{"formula": "Cd2Na7", "sg": "P-3m1", "case": "(10-10)-oriented surface", "xc": "r²SCAN+rVV10", "surface energy [J/m2]": 0.3}
{"formula": "GeIn3Na2", "sg": "P3m1", "case": "start: r²SCAN", "xc": "G0W0@r²SCAN", "G0W0 electron lifetime at 2 eV [fs]": 13.3, "mean free path for inelastic scattering of 2 eV electrons at the G0W0 level [nm]": 8.3, "G0W0 quasiparticle lifetime of holes 2 eV below the Fermi level [fs]": 3.5, "hole λ_inel (2 eV, G₀W₀) [nm]": 2.2, "mean free path for inelastic scattering of 5 eV electrons at the G0W0 level [nm]": 1.7}
{"formula": "La2MgNiO6", "sg": "R-3", "xc": "r²SCAN+U", "cell volume per atom [Å^3/atom]": 11}
{"formula": "Bi4S2Se", "sg": "R-3m", "xc": "rev-vdW-DF2", "cell volume per atom [Å^3/atom]": 29}
{"formula": "Y2Te3", "sg": "Fddd", "case": "gap: HSE06, wavelength: 589, thickness: 500", "xc": "an independent-particle absorption spectrum with spin-orbit coupling (r²SCAN, with HSE06's shift)", "calculated SOC-included offset of the absorption edge above Eg [eV]": 1.01, "refractive index n at 589 nm (with SOC)": 3.78, "SOC-included refractive-index anisotropy Δn at 589 nm": 0.020}
{"formula": "O3-NaO2Sc", "case": "temperature: 300", "xc": "Boltzmann equation in the hybrid HSE06", "average lattice thermal conductivity at 300 K from the Boltzmann transport equation (HSE06) [W/mK]": 12.25, "min. principal κL (300 K, BTE, HSE06) [W/mK]": 6.59, "κL anisotropy (max/min) at 300 K from the HSE06 phonon BTE": 2.29, "HSE06-BTE average phonon linewidth normalized by frequency at 300 K [%]": 1.71, "proportion of lattice thermal conductivity due to interband phonon tunnelling at 300 K (Boltzmann transport, HSE06) [%]": 1.85}
{"formula": "Ho2MgSn2", "sg": "P4/mbm", "xc": "r²SCAN+rVV10", "formation energy from the elements [eV atom⁻¹]": -0.7}
{"formula": "PbBi2O6", "sg": "P42/mnm", "xc": "HSE06", "net magnetization [μ_B/atom]": 0.0}